Computed values

Calculations on interstitially incorporated Sn in amorphous LaAlO3 (charge +2, mean over cells' lowest sites) with r2SCAN (remark: a learned potential made the glass) yield a Bader charge of Sn of 1.33 e and a total magnetization of 0.0 μ_B.
Calculations on Sn on W's site in amorphous Ru46W28N26 (mean over sites) with r2SCAN (remark: a learned potential made the glass) yield a Bader charge of Sn of 1.03 e, a Sn Bader volume of 14.4 Å3, a local moment on the Sn atom of 0 μ_B and a nearest-neighbour distance from Sn of 2.16 Å.
Calculations on an additional Sn atom in carbon-doped oxide (SiCOH) with one methyl per Si atom (charge +1, mean over cells' lowest sites) with r2SCAN (remark: the glass is a bond-switching model) yield a Bader charge of Sn of 0.84 e and a total magnetization of 1 μ_B.
With r2SCAN, we obtain for interstitially incorporated Sn in amorphous Ni55W45 (relaxed from the largest voids, mean over sites) (remark: a learned potential made the glass) a net Bader charge on Sn in the relaxed resting position of 0.20 e, a V_Bader(Sn) at the energy minimum of 16.2 Å3, a μ(Sn) at the equilibrium site of 0 μ_B and a relaxed NN distance around Sn of 2.50 Å.
With r2SCAN on r2SCAN+rVV10 geometries, we obtain for a surface Sn atom (bonded to 5 O, and to O of the adsorbate; 1.5 Å below the adsorbate-free surface's top heavy atom; one of 2 alike) beside reacted hexafluoroacetylacetone (enol) (split into C5HF6O2 (on Sn) and H (on O)) on bare rutile-phase SnO2 (110) substrate (coverage 0.78 per nm²) (remark: other products may be lower) a Bader charge on Sn in the ground state of 2.58 e and a Bader charge on Sn in the core-hole state, including the charge of the hole of 2.89 e.
Calculations on decohesion at a (111) layer of tin atoms substituting for copper in Cu (space group Fm-3m) (18.09 Sn per nm² or 1 per primitive cell of the plane, neutral cell, cut between atomic planes 2.06 Å apart, with Sn in the crystal before cleaving) with r2SCAN yield a Bader charge on Sn of 0.11 e and a d_min(Sn-Sn) of 2.527 Å.
With r2SCAN, we obtain for an extra Sn atom in amorphous SiOCN with 11% H (charge 0, mean over cells) (remark: the glass is a bond-switching model) a QTAIM charge of Sn at the transition state of migration of 1.04 e, a total magnetisation at the diffusion saddle point of 0.0 μ_B, a Sn nearest-neighbor distance at the top of the migration barrier of 1.82 Å and a deformation energy of the glass at the diffusion transition state of 4.98 eV.
With r2SCAN, we obtain for interstitially incorporated Sn in amorphous Hf41Si11N48 (relaxed from the largest voids, mean over sites) (remark: a learned potential made the glass) an atoms-in-molecules (AIM) charge on Sn at the saddle of the easiest diffusion jump of -0.50 e, a VB(Sn) at the TS of the lowest-Ea hop of 29.2 Å3, a magnetic moment of Sn at the saddle point of the jump with the lowest migration barrier of 0 μ_B and a Sn nearest-neighbor distance in the transition state of the easiest hop of 2.34 Å.